Calculated properties

## NaTaF3 (Imma), on the lattice of NaVF3
DFT (PBEsol) results
mean nearest-neighbor separation: 2.122 angstrom
mean distance between the tantalum site and the 6 closest atoms: 2.080 angstrom

## CdGaSiN3 (No. 9), same cell size and shape as ZnGaSiN3
r2SCAN meta-GGA results
mean nearest-neighbor separation: 1.800 angstrom
mean distance between the cadmium site and the 4 closest atoms: 2.206 angstrom

## TaTiCoIn (P4mm), on the lattice of HfTiCoIn
DFT (PBEsol) results
mean nearest-neighbor separation: 2.696 angstrom
mean distance between the tantalum site and the 13 closest atoms: 2.915 angstrom

## Co2FeSi (No. 225), sheared by +3.6% between the [001] and [110] axes
DFT (PBEsol) results
mean nearest-neighbor separation: 2.358 angstrom
minimum first-shell distance around Co: 2.356 angstrom
longest Co–neighbour distance in the first coordination sphere: 2.447 angstrom

## Mn2FeCoNi2 (No. 156), same cell size and shape as Mn2FePtNi2
r2SCAN meta-GGA results
mean nearest-neighbor separation: 2.525 angstrom
mean distance between the cobalt site and the 14 closest atoms: 2.726 angstrom

## Y5As4Te (No. 71), same cell size and shape as Sc5As4Te
r2SCAN meta-GGA results
mean nearest-neighbor separation: 2.738 angstrom
mean distance between the yttrium site and the 6 closest atoms: 2.785 angstrom

## TaMo2B2 (No. 127), (001) in-plane biaxial strain of +2.4%, no out-of-plane cell relaxation
r2SCAN meta-GGA results
mean nearest-neighbor separation: 2.249 angstrom
minimum first-shell distance around Mo: 2.410 angstrom
longest Mo–neighbour distance in the first coordination sphere: 2.480 angstrom

## Hf5Bi4 (No. 87), (001) in-plane biaxial strain of +1.6%, no out-of-plane cell relaxation
r2SCAN meta-GGA results
mean nearest-neighbor separation: 3.017 angstrom
minimum first-shell distance around Hf: 2.999 angstrom
longest Hf–neighbour distance in the first coordination sphere: 3.851 angstrom

## Cs2SiH6 (Fm-3m), +2% uniaxial strain along [001], other dimensions held
HSE06 hybrid DFT results
mean nearest-neighbor separation: 1.933 angstrom
minimum first-shell distance around Si: 1.608 angstrom
longest Si–neighbour distance in the first coordination sphere: 1.609 angstrom

## indium sesquioxide (No. 12), same cell size and shape as Sc2O3
r2SCAN meta-GGA results
mean nearest-neighbor separation: 2.083 angstrom
mean distance between the In site and its first-shell neighbors: 2.169 angstrom

## ZrPt5Ag2 (No. 139), same cell size and shape as ZrPt5Cu2
r2SCAN meta-GGA results
mean nearest-neighbor separation: 2.716 angstrom
mean distance between the silver site and the 12 closest atoms: 2.769 angstrom

## NiPdZn10 (Imm2), +2.25% uniaxial strain along [010], other dimensions held
r2SCAN meta-GGA results
mean nearest-neighbor separation: 2.636 angstrom
minimum first-shell distance around Zn: 2.625 angstrom
longest Zn–neighbour distance in the first coordination sphere: 2.805 angstrom

## Pd2As (No. 36), (001) in-plane biaxial strain of -3.6%, no out-of-plane cell relaxation
r2SCAN meta-GGA results
mean nearest-neighbor separation: 2.511 angstrom
minimum first-shell distance around As: 2.476 angstrom
longest As–neighbour distance in the first coordination sphere: 2.699 angstrom

## cobalt thiogallate (No. 82), ↑↑↓
DFT (PBEsol) results
mean nearest-neighbor separation: 2.246 angstrom

## Ga3Al3P4N2 (P3m1), -3.6% biaxial strain in the (11-20) plane, other dimensions held
HSE06 hybrid DFT results
mean nearest-neighbor separation: 2.095 angstrom
minimum first-shell distance around P: 2.220 angstrom
longest P–neighbour distance in the first coordination sphere: 2.280 angstrom

## W2MoReSe8 (No. 44), (010) in-plane biaxial strain of +3%, no out-of-plane cell relaxation
r2SCAN+D3(BJ) results
mean nearest-neighbor separation: 2.530 angstrom
minimum first-shell distance around Se: 2.493 angstrom
longest Se–neighbour distance in the first coordination sphere: 2.588 angstrom